Relaxed structures from a DFT study of the aqueous equilibrium [Zr(OH)4(H2O)2] + C6H9NO6 ⇌ [Zr(C6H6NO6)(OH)(H2O)3] + 2 H2O; ligand, in any protonation state: nitrilotriacetate

They can include metastable forms and fragments. Learned potentials proposed many of the starting structures.

A dissolved species (6 C, 13 H, 1 N, 10 O and 1 Zr atoms, singlet), relaxed in B3LYP-D4 in a continuum of water:
31
pbc="F F F"
Zr -0.873 0.241 0.493
N 1.272 -0.555 -0.447
C 1.055 -1.972 -0.802
C -0.348 -2.152 -1.372
O -1.195 -1.23 -1.036
O -0.632 -3.128 -2.066
C 1.572 0.238 -1.667
C 0.915 1.61 -1.667
O 1.358 2.518 -2.375
O -0.147 1.706 -0.942
C 2.321 -0.369 0.578
C 2.029 0.831 1.473
O 0.788 1.172 1.551
O 2.939 1.377 2.103
H 1.811 -2.344 -1.509
H 1.107 -2.585 0.109
H 1.162 -0.279 -2.548
H 2.657 0.329 -1.822
H 3.32 -0.278 0.128
H 2.336 -1.247 1.241
O -0.557 -1.225 1.831
O -2.971 -0.563 1.2
O -2.688 1.156 -0.743
O -1.711 1.954 1.76
H 0.266 -1.449 2.285
H -2.867 -1.073 2.02
H -3.709 0.051 1.348
H -2.332 1.691 -1.472
H -3.304 0.525 -1.15
H -2.504 2.424 1.454
H -1.07 2.627 2.043

A dissolved species (6 C, 11 H, 1 N, 9 O and 1 Zr atoms, singlet), relaxed in B3LYP-D4 in a continuum of water:
28
pbc="F F F"
Zr -0.975 0.131 0.686
N 0.927 0.271 -0.911
C 1.327 1.688 -0.984
C 1.137 2.362 0.368
O 0.255 1.793 1.138
O 1.747 3.385 0.667
C 2.005 -0.569 -0.351
C 1.43 -1.795 0.346
O 0.21 -1.662 0.774
O 2.109 -2.806 0.517
C 0.461 -0.241 -2.215
C -1.028 0.011 -2.402
O -1.694 0.194 -1.299
O -1.544 -0.007 -3.516
H 2.361 1.808 -1.34
H 0.667 2.216 -1.69
H 2.546 0 0.42
H 2.736 -0.862 -1.12
H 0.592 -1.333 -2.248
H 1.036 0.183 -3.052
O -2.56 1.188 1.259
O -2.458 -1.621 0.881
O -0.711 -0.259 2.938
H -3.319 0.966 1.816
H -3.289 -1.486 1.366
H -2.11 -2.486 1.153
H -1.385 0.079 3.551
H -0.472 -1.148 3.246

A dissolved species (6 C, 9 H, 1 N, 8 O and 1 Zr atoms, singlet), relaxed in B3LYP-D4 in a continuum of water:
25
pbc="F F F"
Zr -0.254 -1.296 -1.063
N 0.011 0.601 0.668
C 1.445 0.619 1.018
C 2.111 -0.745 0.845
O 1.53 -1.551 -0.009
O 3.149 -1.026 1.433
C -0.853 0.253 1.822
C -1.437 -1.156 1.787
O -1.323 -1.802 0.658
O -2.009 -1.613 2.771
C -0.458 1.819 -0.023
C -1.554 1.507 -1.041
O -1.54 0.285 -1.52
O -2.348 2.362 -1.411
H 1.62 0.988 2.04
H 1.976 1.29 0.327
H -0.31 0.38 2.77
H -1.717 0.933 1.857
H -0.809 2.591 0.677
H 0.372 2.247 -0.604
O 1.125 -0.12 -2.412
O -0.653 -2.831 -2.161
H -0.901 -3.64 -2.622
H 2.032 -0.417 -2.594
H 0.796 0.323 -3.212

A dissolved species (6 C, 13 H, 1 N, 10 O and 1 Zr atoms, singlet), relaxed in B3LYP-D4 in a continuum of water:
31
pbc="F F F"
Zr 0.789 -0.37 0.517
N -1.033 0.644 -0.824
C -0.806 0.192 -2.212
C -0.335 -1.258 -2.21
O 0.204 -1.654 -1.099
O -0.439 -1.963 -3.214
C -0.953 2.111 -0.67
C -0.417 2.502 0.703
O 0.311 1.61 1.285
O -0.642 3.624 1.168
C -2.33 0.125 -0.321
C -2.269 -0.337 1.126
O -1.1 -0.698 1.534
O -3.296 -0.411 1.806
H 0.001 0.788 -2.66
H -1.704 0.305 -2.838
H -1.923 2.595 -0.856
H -0.237 2.512 -1.403
H -3.131 0.865 -0.457
H -2.614 -0.769 -0.898
O 1.972 0.683 -0.727
O 1.985 -0.052 2.445
O 0.759 -2.47 1.597
O 2.796 -1.591 0.2
H 1.88 1.61 -0.984
H 2.163 0.869 2.698
H 2.808 -0.55 2.58
H 0.001 -2.517 2.203
H 1.532 -2.773 2.1
H 2.718 -2.506 -0.118
H 3.31 -1.115 -0.474

A dissolved species with 12 outer waters (6 C, 37 H, 1 N, 22 O and 1 Zr atoms, singlet), relaxed in B3LYP-D4 in a continuum of water:
67
pbc="F F F"
Zr -0.419 -0.81 -0.241
N 1.628 -1.199 -1.614
C 1.443 -2.494 -2.299
C -0.011 -2.675 -2.707
O -0.856 -1.956 -2.034
O -0.336 -3.476 -3.582
C 1.738 -0.106 -2.608
C 1.096 1.188 -2.144
O 1.449 2.268 -2.651
O 0.159 1.074 -1.28
C 2.79 -1.218 -0.703
C 2.598 -0.305 0.494
O 1.385 -0.028 0.807
O 3.583 0.084 1.141
H 2.105 -2.602 -3.171
H 1.671 -3.309 -1.597
H 1.19 -0.385 -3.521
H 2.785 0.065 -2.899
H 3.724 -0.967 -1.228
H 2.903 -2.229 -0.287
O 0.205 -2.482 0.619
O -2.371 -1.855 0.458
O -2.357 0.236 -1.168
O -1.139 0.373 1.538
H 0.796 -2.531 1.402
H -2.298 -2.39 1.297
H -3.177 -1.324 0.547
H -2.209 0.956 -1.843
H -2.947 -0.412 -1.631
H -2.064 0.749 1.488
H -0.548 1.091 1.885
O -0.526 4.194 -2.585
H 0.25 3.59 -2.653
H -0.681 4.218 -1.619
O 0.714 2.212 2.279
H 1.249 1.572 1.763
H 0.345 2.834 1.612
O -3.536 -1.744 -2.626
H -2.609 -2.059 -2.528
H -4.07 -2.377 -2.122
O -0.822 -1.113 3.912
H -0.289 -0.458 4.414
H -1.007 -0.65 3.067
O -3.584 1.279 1.059
H -3.35 1.033 0.134
H -3.666 2.245 1.058
O 3.149 -0.5 3.841
H 2.422 0.054 4.2
H 3.318 -0.148 2.94
O -2.223 2.084 -3.106
H -3.117 2.414 -3.282
H -1.672 2.892 -2.95
O 1.447 -2.613 3.116
H 2.133 -1.943 3.341
H 0.619 -2.193 3.441
O -2.187 -3.266 2.745
H -3.051 -3.453 3.141
H -1.748 -2.649 3.365
O -0.651 3.354 0.131
H -1.568 3.204 0.409
H -0.411 2.54 -0.371
O 0.894 0.939 4.746
H 0.755 1.555 3.994
H 0.912 1.491 5.542
O 3.593 2.419 -4.406
H 3.623 3.347 -4.682
H 2.829 2.367 -3.787

A dissolved species with 12 outer waters (6 C, 37 H, 1 N, 22 O and 1 Zr atoms, singlet), relaxed in B3LYP-D4 in a continuum of water:
67
pbc="F F F"
Zr 0.444 -0.122 0.144
N 2.558 -0.869 -1.001
C 2.326 -2.25 -1.466
C 0.875 -2.423 -1.892
O 0.047 -1.568 -1.412
O 0.537 -3.362 -2.629
C 2.777 0.037 -2.154
C 2.259 1.438 -1.872
O 2.69 2.423 -2.496
O 1.328 1.507 -1.002
C 3.666 -0.766 -0.028
C 3.408 0.309 1.022
O 2.18 0.535 1.309
O 4.361 0.876 1.581
H 3.005 -2.537 -2.284
H 2.489 -2.946 -0.631
H 2.197 -0.325 -3.016
H 3.835 0.059 -2.452
H 4.631 -0.593 -0.525
H 3.743 -1.711 0.531
O 0.802 -1.785 1.275
O -1.647 -0.733 0.937
O -1.129 0.768 -1.276
O -0.26 1.596 1.416
H 1.609 -1.865 1.801
H -1.683 -1.264 1.775
H -2.245 0.043 1.09
H -1.321 1.744 -1.272
H -1.952 0.263 -1.449
H -1.218 1.818 1.35
H 0.266 2.464 1.389
O -0.612 -4.041 1.647
H -0.057 -3.253 1.403
H -1.293 -4.119 0.94
O -3.238 -1.065 -1.408
H -2.828 -1.269 -0.545
H -2.945 -1.793 -1.999
O -2.208 -3.303 -2.736
H -1.219 -3.339 -2.792
H -2.544 -3.812 -3.489
O 3.586 3.413 2.371
H 3.864 2.485 2.176
H 3.553 3.466 3.338
O -1.487 3.424 -1.32
H -1.86 3.719 -0.475
H -0.588 3.828 -1.359
O -2.983 1.611 1.238
H -3.57 1.632 0.437
H -3.556 1.75 2.006
O 1.059 3.84 1.343
H 1.158 4.102 0.4
H 1.974 3.695 1.686
O -1.757 -2.174 3.236
H -1.407 -2.994 2.796
H -2.658 -2.384 3.523
O -4.506 1.399 -1
H -4.169 0.523 -1.289
H -4.215 2.017 -1.689
O -0.412 0.255 4.023
H -0.834 -0.596 3.795
H -0.308 0.71 3.166
O -2.684 -4.308 -0.197
H -3.42 -3.774 0.141
H -2.538 -3.975 -1.114
O 1.107 4.444 -1.398
H 1.708 3.804 -1.854
H 1.31 5.318 -1.764
